Simulation summary

compound; space group; case; functional; magnesium-25 quadrupole coupling constant eQV_zz/h [MHz]; Voronoi atomic spin population ρ [electrons]
MgO; Fm-3m; Na on Mg's site next to a vacancy of Mg, charge +1, spin 2, about C2v symmetry, nucleus: Mg with 6 O at 2.00 to 2.23 Å, 4.7 Å from the atom with the most spin, mean of 2 alike; PBEsol on HSE06 geometries; 1.88; 0.005